Relaxed structures from a DFT study of the (44-81) twin boundary in WC-type TaN

They can include metastable forms and reference structures, such as a clean host or a free molecule. Learned potentials proposed many of the starting structures, and made any amorphous part.

One form of the boundary (68 N and 68 Ta atoms, net moment 1.5 μB), relaxed in r2SCAN:
136
Lattice="5.0862 0 0 2.5431 11.632 0 0 0 25.7122" pbc="T T T"
Ta 2.661 5.067 0.122
N 0.973 3.622 0.293
Ta 2.672 2.195 0.468
N 0.984 0.766 0.685
Ta 5.214 10.991 0.908
N 3.512 9.58 1.098
Ta 5.202 8.14 1.271
N 3.505 6.704 1.413
Ta 5.2 5.254 1.551
N 3.51 3.806 1.731
Ta 5.231 2.381 1.933
N 3.536 0.948 2.168
Ta 2.682 11.173 2.4
N 6.048 9.768 2.575
Ta 2.656 8.313 2.728
N 6.037 6.896 2.834
Ta 2.654 5.436 2.982
N 0.967 4.003 3.17
Ta 2.702 2.588 3.384
N 1.053 1.173 3.608
Ta 5.22 11.369 3.925
N 3.489 9.904 4.086
Ta 5.204 8.475 4.222
N 3.474 7.04 4.313
Ta 5.146 5.616 4.417
N 3.537 4.22 4.489
Ta 5.218 2.813 4.793
N 3.733 1.358 4.91
N 6.103 10.014 5.373
N 6.134 7.095 5.511
Ta 2.584 11.412 5.532
Ta 2.603 8.524 5.72
Ta 2.528 5.508 5.841
N 1.837 0.175 6.143
N 1.643 3.177 6.639
Ta 3.088 1.731 6.774
Ta 5.048 4.236 7.053
Ta 4.997 7.171 7.187
Ta 5.035 10.16 7.335
N 6.591 8.645 7.511
N 4.217 0.052 7.575
N 4.093 2.847 8.287
Ta 2.437 4.192 8.403
N 4.126 5.669 8.548
Ta 2.425 7.078 8.632
N 4.121 8.555 8.749
Ta 2.431 9.992 8.852
N 4.084 11.353 9.13
Ta 5.002 1.202 9.301
N 1.516 2.633 9.675
Ta 4.971 4.05 9.832
N 1.59 5.497 9.955
Ta 4.975 6.929 10.091
N 6.666 8.371 10.246
Ta 4.953 9.805 10.368
N 6.666 11.244 10.552
Ta 2.405 1.011 10.774
N 4.105 2.407 11.032
Ta 2.411 3.858 11.247
N 4.12 5.315 11.402
Ta 2.427 6.75 11.54
N 4.116 8.197 11.693
Ta 2.415 9.618 11.855
N 4.115 11.045 12.062
Ta 4.959 0.825 12.269
N 1.572 2.23 12.49
Ta 4.963 3.677 12.684
N 1.576 5.122 12.828
Ta 4.968 6.565 12.978
N 6.657 8.01 13.149
Ta 4.957 9.437 13.324
N 6.646 10.866 13.541
Ta 2.415 0.641 13.764
N 4.117 2.052 13.954
Ta 2.427 3.492 14.127
N 4.124 4.928 14.269
Ta 2.429 6.378 14.408
N 4.119 7.826 14.587
Ta 2.399 9.251 14.789
N 4.093 10.684 15.024
Ta 4.947 0.459 15.256
N 1.582 1.864 15.431
Ta 4.973 3.319 15.585
N 1.592 4.736 15.69
Ta 4.976 6.196 15.838
N 6.663 7.629 16.026
Ta 4.927 9.044 16.24
N 6.576 10.459 16.464
Ta 2.41 0.263 16.782
N 4.14 1.728 16.942
Ta 2.426 3.157 17.079
N 4.156 4.592 17.169
Ta 2.484 6.016 17.273
N 4.092 7.412 17.345
Ta 2.412 8.819 17.649
N 3.896 10.274 17.766
N 1.527 1.618 18.23
Ta 5.045 0.22 18.388
N 1.495 4.537 18.368
Ta 5.026 3.108 18.576
Ta 5.102 6.124 18.697
N 5.792 11.457 18.999
N 5.986 8.455 19.495
Ta 4.542 9.901 19.63
Ta 2.581 7.396 19.909
Ta 2.632 4.461 20.044
Ta 2.594 1.472 20.191
N 1.038 2.987 20.367
N 3.413 11.58 20.431
N 3.537 8.785 21.143
Ta 5.192 7.44 21.259
N 3.504 5.963 21.404
Ta 5.204 4.554 21.489
N 3.508 3.077 21.605
Ta 5.198 1.64 21.708
N 3.545 0.279 21.986
Ta 2.627 10.43 22.157
N 6.113 8.999 22.531
Ta 2.658 7.582 22.688
N 6.039 6.135 22.811
Ta 2.654 4.703 22.947
N 0.963 3.261 23.102
Ta 2.677 1.827 23.224
N 0.964 0.388 23.408
Ta 5.225 10.621 23.63
N 3.524 9.225 23.888
Ta 5.219 7.774 24.103
N 3.509 6.317 24.258
Ta 5.203 4.882 24.396
N 3.513 3.435 24.549
Ta 5.214 2.014 24.711
N 3.515 0.587 24.918
Ta 2.67 10.807 25.125
N 6.057 9.402 25.347
Ta 2.666 7.955 25.54
N 6.053 6.51 25.684

The cleaved cell (64 N and 64 Ta atoms, net moment 3.2 μB), relaxed in r2SCAN:
128
Lattice="5.0862 0 0 2.5431 11.632 0 0 0 37.2638" pbc="T T F"
Ta 1.086 1.468 6.548
N 7.523 11.593 6.705
N 2.623 2.617 7.142
N 3.478 8.861 7.228
Ta 3.448 0.695 7.692
N 4.814 5.645 7.705
Ta 4.017 3.839 7.907
Ta 3.56 10.505 8.164
Ta 3.986 7.365 8.255
N 5.537 10.459 8.602
Ta 1.186 2.605 9.072
N 2.697 4.185 9.413
Ta 6.146 5.635 9.422
N 2.617 7.121 9.694
Ta 6.147 8.642 9.761
N 2.773 10.097 10.044
Ta 6.242 11.519 10.263
N 5.329 1.338 10.508
Ta 3.67 2.672 10.622
N 5.324 4.171 10.809
Ta 3.62 5.532 10.95
N 5.308 6.962 11.07
Ta 3.611 8.419 11.212
N 5.313 9.824 11.417
Ta 3.641 11.309 11.618
N 2.796 1.09 11.869
Ta 1.095 2.523 12.069
N 2.788 3.947 12.252
Ta 6.163 5.371 12.402
N 2.784 6.799 12.543
Ta 6.166 8.226 12.696
N 2.789 9.667 12.882
Ta 6.183 11.099 13.096
N 0.252 0.908 13.318
Ta 3.639 2.331 13.533
N 5.329 3.762 13.72
Ta 3.629 5.181 13.882
N 5.326 6.609 14.019
Ta 3.629 8.044 14.162
N 5.324 9.464 14.327
Ta 3.632 10.92 14.515
N 2.786 0.734 14.748
Ta 1.09 2.146 15.002
N 2.79 3.57 15.19
Ta 1.091 4.992 15.365
N 2.784 6.415 15.494
Ta 6.178 7.854 15.625
N 2.784 9.276 15.767
Ta 6.161 10.739 15.936
N 0.23 0.562 16.195
Ta 3.621 1.957 16.477
N 5.337 3.36 16.698
Ta 3.628 4.802 16.86
N 5.338 6.239 16.96
Ta 3.636 7.676 17.077
N 5.332 9.109 17.176
Ta 3.625 10.561 17.349
N 2.732 0.309 17.534
Ta 1.123 1.749 17.998
N 2.771 3.255 18.146
Ta 1.104 4.596 18.387
N 2.807 6.062 18.48
Ta 6.175 7.525 18.556
N 2.794 8.94 18.644
Ta 6.186 10.426 18.735
N 0.159 0.133 18.936
N 5.287 2.958 19.635
N 5.285 5.963 19.708
N 5.241 8.934 19.805
Ta 3.741 4.45 19.898
Ta 3.696 7.447 20.016
Ta 3.748 10.413 20.121
Ta 4.027 1.314 20.399
N 2.104 1.17 20.725
Ta 6.43 8.968 21.431
Ta 1.313 5.988 21.515
Ta 1.343 3.011 21.673
N 4.853 7.441 21.744
N 4.832 4.496 21.809
N 4.843 1.57 22.202
Ta 1.382 0.16 22.453
Ta 3.933 8.981 22.839
N 2.298 10.329 22.758
N 2.223 7.533 22.921
Ta 3.933 6.08 22.994
N 2.221 4.641 23.097
Ta 3.947 3.219 23.279
N 2.283 1.816 23.568
Ta 3.942 0.351 23.8
N 4.79 10.573 24.075
Ta 6.487 9.14 24.27
N 4.786 7.691 24.417
Ta 1.39 6.261 24.497
N 4.779 4.829 24.637
Ta 1.401 3.405 24.783
N 4.791 1.988 25.027
Ta 1.399 0.56 25.29
N 7.334 10.762 25.522
Ta 3.941 9.324 25.71
N 2.249 7.875 25.844
Ta 3.935 6.446 25.966
N 2.24 5.014 26.106
Ta 3.935 3.587 26.264
N 2.245 2.176 26.498
Ta 3.946 0.745 26.734
N 4.779 10.948 26.948
Ta 6.496 9.509 27.139
N 4.782 8.062 27.291
Ta 6.494 6.63 27.427
N 4.778 5.198 27.563
Ta 1.4 3.776 27.737
N 4.779 2.355 27.943
Ta 1.425 0.925 28.228
N 7.357 11.158 28.426
Ta 3.961 9.692 28.636
N 2.27 8.237 28.76
Ta 3.961 6.811 28.919
N 2.267 5.379 29.062
Ta 3.924 3.965 29.186
N 2.274 2.617 29.36
Ta 3.899 1.116 29.633
N 4.918 11.306 29.725
Ta 6.379 9.852 29.956
N 4.932 8.387 30.057
N 4.932 5.488 30.339
Ta 6.398 6.938 30.265
Ta 1.131 3.905 30.598
N 4.743 2.703 30.716

The cleaved cell (64 N and 64 Ta atoms, net moment 1.5 μB), relaxed in r2SCAN with forces of up to 0.13 eV/Å left:
128
Lattice="5.0862 0 0 2.5431 11.632 0 0 0 37.2638" pbc="T T F"
N 3.611 5.803 6.663
N 2.718 2.544 7.097
N 3.343 9.01 7.054
N 0.533 0.738 7.504
Ta 3.692 0.921 7.506
Ta 3.808 4.169 7.599
Ta 3.82 7.316 7.807
Ta 3.694 10.522 8.142
N 5.696 10.585 8.208
Ta 1.145 2.568 8.692
N 2.606 4.207 9.154
Ta 6.14 5.632 9.203
N 2.606 7.132 9.402
Ta 6.17 8.642 9.445
N 2.735 10.048 9.843
Ta 6.221 11.489 10.04
N 5.309 1.328 10.259
Ta 3.643 2.641 10.3
N 5.302 4.102 10.497
Ta 3.603 5.516 10.599
N 5.303 6.955 10.76
Ta 3.619 8.405 10.921
N 5.316 9.802 11.141
Ta 3.642 11.29 11.353
N 2.787 1.084 11.588
Ta 1.079 2.508 11.761
N 2.779 3.925 11.939
Ta 6.159 5.348 12.106
N 2.778 6.78 12.238
Ta 6.165 8.206 12.402
N 2.789 9.637 12.6
Ta 6.178 11.079 12.824
N 0.246 0.902 13.034
Ta 3.631 2.317 13.235
N 5.324 3.747 13.413
Ta 3.625 5.163 13.574
N 5.321 6.588 13.715
Ta 3.627 8.023 13.866
N 5.323 9.438 14.037
Ta 3.628 10.901 14.23
N 2.782 0.722 14.461
Ta 1.088 2.131 14.706
N 2.787 3.554 14.889
Ta 1.091 4.975 15.062
N 2.785 6.395 15.193
Ta 6.178 7.834 15.329
N 2.784 9.255 15.475
Ta 6.162 10.72 15.648
N 0.231 0.547 15.905
Ta 3.622 1.941 16.18
N 5.338 3.344 16.397
Ta 3.629 4.785 16.559
N 5.339 6.22 16.66
Ta 3.636 7.657 16.78
N 5.331 9.088 16.88
Ta 3.625 10.543 17.057
N 2.734 0.291 17.241
Ta 1.125 1.731 17.705
N 2.774 3.242 17.846
Ta 1.106 4.579 18.088
N 2.809 6.044 18.18
Ta 6.176 7.506 18.259
N 2.794 8.917 18.346
Ta 6.186 10.407 18.443
N 0.16 0.114 18.641
N 5.29 2.946 19.334
N 5.29 5.944 19.412
N 5.24 8.914 19.509
Ta 3.746 4.433 19.602
Ta 3.698 7.427 19.721
Ta 3.74 10.387 19.825
Ta 4.036 1.302 20.102
N 2.113 1.167 20.415
Ta 6.434 8.948 21.131
Ta 1.317 5.972 21.222
Ta 1.353 3.001 21.384
N 4.857 7.422 21.449
N 4.839 4.482 21.517
N 4.853 1.565 21.902
Ta 1.392 0.147 22.142
N 2.304 10.31 22.448
Ta 3.937 8.963 22.54
N 2.227 7.514 22.629
Ta 3.939 6.067 22.706
N 2.228 4.631 22.808
Ta 3.956 3.21 22.988
N 2.286 1.815 23.256
Ta 3.944 0.338 23.483
N 4.793 10.555 23.763
Ta 6.492 9.124 23.966
N 4.788 7.674 24.124
Ta 1.395 6.25 24.212
N 4.786 4.819 24.355
Ta 1.408 3.398 24.492
N 4.795 1.984 24.721
Ta 1.406 0.548 24.962
N 7.34 10.744 25.202
Ta 3.945 9.31 25.408
N 2.25 7.861 25.553
Ta 3.939 6.437 25.687
N 2.249 5.003 25.83
Ta 3.945 3.582 25.989
N 2.255 2.173 26.19
Ta 3.952 0.73 26.391
N 4.794 10.926 26.627
Ta 6.495 9.502 26.837
N 4.781 8.056 27.004
Ta 6.494 6.624 27.145
N 4.785 5.192 27.305
Ta 1.41 3.766 27.463
N 4.789 2.346 27.629
Ta 1.424 0.911 27.837
N 7.344 11.128 28.072
Ta 3.952 9.69 28.344
N 2.269 8.259 28.468
Ta 3.961 6.816 28.649
N 2.27 5.374 28.783
Ta 3.961 3.949 28.971
N 2.243 2.51 29.132
Ta 3.961 1.114 29.286
N 4.875 11.367 29.501
Ta 6.42 9.855 29.672
N 4.927 8.418 29.776
Ta 6.386 6.981 29.988
N 4.922 5.522 30.088
Ta 1.305 4.106 30.324
N 4.918 2.663 30.413
Ta 1.262 1.223 30.601
